DFT results

## TaRh2Zn (space group I4/mmm)
DFT (LDA) results
remark: doubtful: it includes the strain energy of another functional's geometry
E_form: -0.6 eV per atom